Calculated properties

SnPb3Ge2Si2 in C2 by LAK (remark: doubtful: it includes the strain energy of another functional's geometry) -> enthalpy of mixing ΔH_mix from the I212121 end members Sn₂GeSi and Pb₂GeSi 0.080 meV/atom